Simulation summary

Formula	Space group	Method	Result
trigonal PtIrAgCu	P3m1	PBE	density ρ 15.45 g/cm3; mean nearest-neighbour distance 2.716 Å; unit-cell edge length a 2.753 Å; lattice parameter c 9.150 Å; average of the 12 shortest interatomic distances from the Pt site 2.747 Å
monoclinic HfCl4 (hafnium tetrachloride)	P2/c	PBE+D3(BJ)	me* 2.74 mₑ